Experimentally, MgSiO3 (enstatite (orthorhombic), Pbca) has a formation enthalpy of -1545.6 kJ/mol (298.15 K).
Task: estimate the r2SCAN result for high-temperature clinoenstatite (MgSiO3).
Answer: formation energy -3.06 eV per atom

Q: What does r2SCAN give for LiY4ZnAl2 (No. 166)?
A: The formation energy is -0.36 eV per atom.

Task: estimate the r2SCAN result for Mg6AgSn (No. 187).
Answer: formation energy -0.10 eV per atom

Task: estimate the r2SCAN result for Ca2Mg3Cu2Ga (Cm).
Answer: formation energy -0.15 eV per atom

Q: What does r2SCAN give for Sc2NiRu5B2 (No. 127)?
A: The formation energy is -0.46 eV per atom.

Q: What does r2SCAN give for Sr2Pd3In2 (No. 12)?
A: The formation energy is -0.61 eV per atom.

Q: What does r2SCAN give for CoNiAl2 (P4/mmm)?
A: The formation energy is -0.61 eV per atom.

Task: estimate the r²SCAN+rVV10 result for KCe3S6 (No. 11).
Answer: formation energy -2.08 eV per atom

Q: What does r²SCAN+rVV10 give for C26H20Eu2N4O18 (No. 2)?
A: The formation energy is -0.62 eV per atom.

Q: What does r2SCAN give for GdMg2MnH8 (No. 164)?
A: The formation energy is -0.39 eV per atom.

Q: What does r2SCAN give for Ba2Rh2In (No. 15)?
A: The formation energy is -0.42 eV per atom.

Q: What does r2SCAN give for Ta4Mo5 (I4/mmm)?
A: The formation energy is -0.12 eV per atom.

Task: estimate the r²SCAN+U+rVV10 result for Fe(NH3)3F3 (No. 14).
Answer: formation energy -1.01 eV per atom

Task: estimate the r2SCAN result for Sc5Ni4Ge6 (No. 71).
Answer: formation energy -0.79 eV per atom

Q: What does r2SCAN give for CaPt3Al5 (No. 62)?
A: The formation energy is -1.04 eV per atom.

Q: What does r2SCAN give for La5Ni2Ge5 (No. 12)?
A: The formation energy is -0.79 eV per atom.